Computed values

formation of the CHF2CFCH2F⁺/F⁻ ion pair in electron collisions with free CHF2CF2CH2F molecules, parent molecule: 1,1,2,2,3-pentafluoropropane; ωB97M-V//ωB97X-D3(BJ) (remark: not checked against measurements); thermochemical onset at 0 K: 10.33 eV
isolated neutral Re–Hg atom pair, b = 0 trajectory on the lowest electronic state found, as a function of relative translational energy; scalar-relativistic CCSD(T) (remark: not checked against measurements; lacks spin-orbit coupling, which matters here; less sure, as one determinant describes the pair poorly); r_min at 10 eV: 1.880 Å; r_min at 30 eV: 1.588 Å
H-terminated Ge(100)-(2×1) (one H per dimer atom), etch step (*Ge)2(*GeH)GeH + HF(g) → (*Ge)(*GeH)GeHF + *GeH (HF breaking the Ge-Ge back bond), simulation cell of 1.28 nm²; transition-state theory on HSE06-D3(BJ)//r²SCAN+rVV10 with a ωB97M-V cluster correction (remark: r2SCAN+rVV10 missed its lab check on barriers); base-10 logarithm of the reaction rate in s⁻¹ per unoccupied site, starting from the gaseous reactant at 1 Torr and 25 °C: -24.5; base-10 logarithm of the reaction rate in s⁻¹ per unoccupied site, starting from the gaseous reactant at 1 Torr and 250 °C: -12.6; base-10 logarithm of the reaction rate in s⁻¹ per unoccupied site, starting from the gaseous reactant at 1 Torr and 600 °C: -6.2; log₁₀[k(25 °C)/s⁻¹] for reaction from the adsorbed complex: -18.3; log₁₀[k(250 °C)/s⁻¹] for reaction from the adsorbed complex: -5.3
an isolated pair of neutral Nb and Au atoms, lowest electronic state found, relative to the separate atoms; scalar-relativistic ωB97M-V (remark: not checked against measurements); pair interaction energy at an interatomic distance of 0.8 Å: 693.8 eV; pair interaction energy at an interatomic distance of 0.9 Å: 416.8 eV; pair interaction energy at an interatomic distance of 1 Å: 255.0 eV; pair interaction energy at an interatomic distance of 1.1 Å: 158.8 eV; pair interaction energy at an interatomic distance of 1.2 Å: 100.2 eV; pair interaction energy at an interatomic distance of 1.3 Å: 63.68 eV
melt-quenched amorphous InGaZnO4 (quench rate 3 K/ps), O atom (bonded to 1 In, 1 Ga and 1 Zn; 3.48 Å from the defect) at interstitial H (charge +1; as a hydroxyl; nearest metals Zn at 2.4 Å, In at 2.7 Å, Zn at 2.9 Å, Ga at 3.0 Å and Zn at 3.0 Å); r2SCAN (remark: not checked against measurements; a learned potential made the glass; includes a lasting rearrangement of the glass; without the cell's charged background, about 0.2 eV higher per unit of positive charge; with the core hole its sign may differ); O 1s binding energy shift in the initial-state approximation, relative to the O mean in the pristine film: -0.08 eV; initial-state O 1s core-level binding energy shift relative to the same atom in the defect-free structure: -0.04 eV
isolated neutral Ni–Cd atom pair, classical trajectories on the repulsive branch of the lowest potential curve found, at the stated c.m. energy; scalar-relativistic r²SCAN (remark: not checked against measurements); σm at 100 eV: 4.28 Å²; σm at 300 eV: 2.68 Å²; σm at 1000 eV: 1.45 Å²; σm at 3000 eV: 0.784 Å²
gas-phase dissociative ionization e⁻ + AlMe(iPr) → Al(iPr)⁺ + CH3 + 2 e⁻; B2GP-PLYP-D3(BJ)//ωB97X-D3(BJ) (remark: not checked against measurements); thermochemical onset at 0 K: 8.99 eV
gas-phase electron-impact dissociative ionization e + W(C6H6)(CO)2 → W(C6H6)(CO)⁺ + CO + 2e; PBE0-D3(BJ)//ωB97X-D3(BJ) (remark: not checked against measurements); thermochemical onset at 0 K: 9.09 eV